DFT results

With r²SCAN with HSE06 band edges, we obtain for a substitutional oxygen impurity at the selenium site in rock-salt magnesium selenide (in the growth limit that most favours this defect) a formation energy with Fermi level at valence band top (charge +2) of 2.16 eV, a formation energy with Fermi level at valence band top (charge 0) of 1.71 eV and a formation energy with Fermi level at valence band top (charge -1) of 4.89 eV.